| Formula | Space group | System | Functional | Remark | CBM effective mass [mₑ] |
|---|---|---|---|---|---|
| NiO | #166 | uniaxially strained by +2% along [11-20] | GGA-PBEsol | doubtful | 0.92 |
| ordered W0.5Mo0.5O3 | #6 | -1% biaxial strain parallel to (001) | rev-vdW-DF2 | doubtful | 0.62 |